DFT results

- SiO2(101) (α-cristobalite, single SiOH: 4.9 nm⁻²), surface O atom (bonded to Si, and to Si of the adsorbate; 0.1 Å above the adsorbate-free surface's top heavy atom) beside the adsorbed product of the step O-SiMe2(NMe2)* + H2O → O-SiMe(NMe2)(OH)* + CH4 (earlier: SiMe2(NMe2)2 binds at O-H and loses NMe2 as HNMe2), surface coverage 0.61 nm⁻²: r2SCAN on r2SCAN+rVV10 geometries (remark: the product may have lower forms) Bader charge of O (ground state) -1.63 e, Bader charge of O (with the core hole, counting its charge) -0.91 e